Crystal; Case; Theory; Remark; Result
formation of AlH2* and hfac* from AlH2(hfac)* on the Ru(0001) substrate; hfac: hexafluoroacetylacetonate; RPBE//rev-vdW-DF2; -; "activation barrier from the adsorbed reactant 1.15 eV; energy of the transition state relative to the gas-phase reactant -0.17 eV"
reaction Ti(CH3)(Cp)* → Ti(CH3)* + (Cp)* on N/Ti-terminated TiN(100); -; rev-vdW-DF2; "this method missed its lab check; only an estimate, as no saddle converged"; activation barrier from the adsorbed reactant 2.52 eV
the reaction SiF3N(CH3)2* → SiF2N(CH3)2* + F* on Si-terminated C49-TiSi2(021) (axes a < c < b); -; rev-vdW-DF2; "this method missed its lab check; DFT didn't follow the whole path"; "activation barrier from the adsorbed reactant 0.55 eV; energy of the transition state relative to the gas-phase reactant 0.02 eV"
cyclo[CH(O)CH2CH2CHCHCH2CH2CH]* → cod* + O* on Ir(211); cod: 1,5-cyclooctadiene; optB88-vdW//rev-vdW-DF2; the same calculation in rev-vdW-DF2 missed its lab check; activation barrier from the adsorbed reactant 0.95 eV
CCHCHC(a) → CCHCC(a) + H(a) on the Co(0001) facet; -; r2SCAN+rVV10//rev-vdW-DF2; "the same calculation in rev-vdW-DF2 missed its lab check; its magnetic state may differ from rev-vdW-DF2's"; activation barrier from the adsorbed reactant 1.19 eV
the reaction Al(CH3)3* → Al(CH3)2* + CH3* on Rh(111) precovered with 7.0 CH3 per nm²; 1.01 nm² cell; RPBE//rev-vdW-DF2; "the saddle has no imaginary mode on a rigid slab; the saddle is mainly another motion than the bond's breaking; the reactant is unbound in this method, so this means little"; activation barrier from the adsorbed reactant 2.12 eV
the reaction CHCHCCH* → CHCCH* + CH* on Si-terminated hexagonal MoSi2(10-11); -; r2SCAN+rVV10//rev-vdW-DF2; the same calculation in rev-vdW-DF2 missed its lab check; activation barrier from the adsorbed reactant 1.62 eV
the reaction Mo(CH3)Br3* → MoBr3* + CH3* on Mo(110); -; r2SCAN+rVV10//rev-vdW-DF2; "the same calculation in rev-vdW-DF2 missed its lab check; the path may rise further; only an estimate, as no saddle converged; a reactant or product has no intact minimum; further bonds break past the saddle"; activation barrier from the adsorbed reactant 0.04 eV
the reaction SiH2Cl2* → SiHCl2* + H* on Si-terminated NbSi2(10-12); -; RPBE//rev-vdW-DF2; -; "activation barrier from the adsorbed reactant 0.03 eV; energy of the transition state relative to the gas-phase reactant 0.01 eV"
elementary step Ta(NH2)Cl* → Ta(NH2)* + Cl* on the N-terminated (10-11) surface of ε-phase TaN; -; r2SCAN+rVV10//rev-vdW-DF2; the same calculation in rev-vdW-DF2 missed its lab check; activation barrier from the adsorbed reactant 0.72 eV
NHN(a) → N2(a) + H(a) on the Ni(111) facet; -; r2SCAN+rVV10//rev-vdW-DF2; the same calculation in rev-vdW-DF2 missed its lab check; activation barrier from the adsorbed reactant 0.62 eV
cleavage of hydrogen from surface-bound C2H6, with C2H5 and H both staying adsorbed, on CoSi2(111) terminated by silicon; -; RPBE//rev-vdW-DF2; the reactant is unbound in this method, so this means little; activation barrier from the adsorbed reactant 1.49 eV
reaction tmeda* → CH3N(CH3)CH2CHN(CH3)CH3* + H* on Al/Co-terminated CoAl(110); tmeda: tetramethylethylenediamine; RPBE//rev-vdW-DF2; "the barrier may be too low, as DFT didn't follow the whole path; the reactant is unbound in this method, so this means little"; activation barrier from the adsorbed reactant 0.73 eV
the reaction Mo(PF3)6* → Mo(PF3)5* + PF3* on Si-terminated Mo3Si(110); -; rev-vdW-DF2; this method missed its lab check; "activation barrier from the adsorbed reactant 1.34 eV; energy of the transition state relative to the gas-phase reactant 0.86 eV"
the reaction SiN* → N* + Si* on Al-terminated θ-CuAl2(001); -; optB88-vdW//rev-vdW-DF2; "the same calculation in rev-vdW-DF2 missed its lab check; the saddle has no imaginary mode on a rigid slab"; activation barrier from the adsorbed reactant 0.47 eV
surface reaction AlF* ⟶ Al* + F* on the Al/Rh-terminated RhAl(110) slab; -; optB88-vdW//rev-vdW-DF2; the same calculation in rev-vdW-DF2 missed its lab check; "activation barrier from the adsorbed reactant 1.50 eV; energy of the transition state relative to the gas-phase reactant -1.32 eV"
SiH3CH3(a) → SiH2CH3(a) + H(a) on the Cu(111) facet; -; RPBE//rev-vdW-DF2; the reactant is unbound in this method, so this means little; activation barrier from the adsorbed reactant 0.08 eV
scission of CH3CHCH* into CH3CCH* and H* on γ-TiAl(110) terminated by Al; -; RPBE//rev-vdW-DF2; the saddle is mainly another motion than the bond's breaking; activation barrier from the adsorbed reactant 0.68 eV
SiOCH3* -> CH3O* + Si* on TaSi2(10-12) with Si termination; -; r2SCAN+rVV10//rev-vdW-DF2; the same calculation in rev-vdW-DF2 missed its lab check; activation barrier from the adsorbed reactant 0.89 eV
reaction cyclo[C(CH2CH3)CH2CH2CH2CH]* → cyclo[C(CH2CH3)CH2CH2CHCH]* + H* on Al-terminated RuAl(100); -; optB88-vdW//rev-vdW-DF2; the same calculation in rev-vdW-DF2 missed its lab check; "activation barrier from the adsorbed reactant 0.89 eV; energy of the transition state relative to the gas-phase reactant -0.22 eV"
the reaction AlH3Br* → AlH3* + Br* on Al-terminated Al3Ti(110); -; rev-vdW-DF2; this method missed its lab check; activation barrier from the adsorbed reactant 0.33 eV
the reaction SiN(CH3)2* → N(CH3)2* + Si* on Si-terminated MnP-type RhSi(011) (axes b < a < c); -; r2SCAN+rVV10//rev-vdW-DF2; the same calculation in rev-vdW-DF2 missed its lab check; activation barrier from the adsorbed reactant 0.14 eV
the reaction Al(CH2CHCH2)I* → AlI* + CH2CHCH2* on Al/Ni-terminated NiAl(110); -; optB88-vdW//rev-vdW-DF2; "the same calculation in rev-vdW-DF2 missed its lab check; the saddle has no imaginary mode on a rigid slab"; activation barrier from the adsorbed reactant 0.55 eV
the reaction Al(CH2CHCH2)(N(CH3)2)2* → Al(CH2CHCH2)(N(CH3)2)* + N(CH3)2* on Al/Ir-terminated IrAl(110); -; rev-vdW-DF2; this method missed its lab check; "activation barrier from the adsorbed reactant 0.97 eV; energy of the transition state relative to the gas-phase reactant -2.62 eV"